Simulation summary

polar orthorhombic (Pca21) HfO2 with Sc on 6.25% of the cation sites and compensating vacancies on 1.56% of the O sites, (001) layer strained biaxially by -3%, random alloy modelled by a single Hf30Sc2O63 SQS, no domain walls, long axis as 1 and polarization direction as 3, fluorite taken as the nonpolar reference by PBEsol (remark: not checked against measurements) => C44 88 GPa, C55 100 GPa, C66 144 GPa
polar orthorhombic (Pca21) Hf0.5Zr0.5O2 with Sr on 3.12% of the cation sites and compensating vacancies on 1.56% of the O sites, (111) film at +2% biaxial strain, one quasi-random Zr16Hf15SrO63 cell, single domain, axis 1 the long one and 3 along the polarization as counted from fluorite by LDA (remark: not checked against measurements) => C44 80 GPa, C55 72 GPa, C66 105 GPa
Zr-alloyed polar Pca2₁ HfO2 with Zr on 75% of cation sites, cell and ions relaxed to zero stress, single Zr24Hf8O64 SQS cell, single-domain state, 1 along the long axis, 3 along P measured from the fluorite phase by LDA (remark: not checked against measurements) => C44 89 GPa, C55 96 GPa, C66 135 GPa
polar orthorhombic (Pca21) Hf0.75Zr0.25O2 with La on 6.25% of the cation sites and compensating vacancies on 1.56% of the O sites, cell and ions relaxed to zero stress, single Hf23Zr7La2O63 SQS cell, single-domain state, 1 along the long axis, 3 along P measured from the fluorite phase by HSE06 (remark: not checked against measurements) => C44 90 GPa, C55 75 GPa, C66 112 GPa
polar orthorhombic (Pca21) HfO2 with Ca on 9.38% of the cation sites and compensating vacancies on 4.69% of the O sites, cell and ions relaxed to zero stress, single Hf29Ca3O61 SQS cell, single-domain state, 1 along the long axis, 3 along P measured from the fluorite phase by HSE06 (remark: not checked against measurements; the polar phase is strongly distorted; a more distorted form of the stress-free polar phase is lower) => C44 60 GPa, C55 55 GPa, C66 79 GPa
polar orthorhombic (Pca21) ZrO2 with Sc on 6.25% of the cation sites and compensating vacancies on 1.56% of the O sites, (001) layer strained biaxially by -2%, random alloy modelled by a single Zr30Sc2O63 SQS, no domain walls, long axis as 1 and polarization direction as 3, fluorite taken as the nonpolar reference by r2SCAN+rVV10 (remark: not checked against measurements) => C44 83 GPa, C55 92 GPa, C66 132 GPa
polar orthorhombic (Pca21) HfO2 with Ba on 6.25% of the cation sites and compensating vacancies on 3.12% of the O sites, cell and ions relaxed to zero stress, single Hf30Ba2O62 SQS cell, single-domain state, 1 along the long axis, 3 along P measured from the fluorite phase by HSE06 (remark: not checked against measurements) => C44 90 GPa, C55 72 GPa, C66 102 GPa
polar orthorhombic (Pca21) ZrO2 with Er on 12.5% of the cation sites and compensating vacancies on 3.12% of the O sites, stress-free, one quasi-random Zr28Er4O62 cell, single domain, axis 1 the long one and 3 along the polarization as counted from fluorite by r²SCAN (remark: not checked against measurements; a more distorted form of the stress-free polar phase is lower) => C44 71 GPa, C55 66 GPa, C66 97 GPa